[BEEF-vdW] Ti8Pb3SiN4 in R-3m (remark: doubtful: it includes the strain energy of another functional's geometry): mixing enthalpy with respect to R-3m Ti2PbN and R-3m Ti2SiN = 37.69 meV atom⁻¹